First-principles data

H-adsorbed Ru(101̄0) (θ = 26.2 H/nm², initially adsorbate-free surface), 0.92 nm² cell
functional: r²SCAN+rVV10
remark: from a provisional projection; r2SCAN+rVV10's magnetism here may be an artefact
⟨ICOHP⟩ of intact Ru–Ru back bonds, before modification, surface Ru sites taking up 2 added H: -1.56 eV
post-modification mean ICOHP of surviving Ru-Ru back bonds at surface Ru bonded to 2 added H: -1.48 eV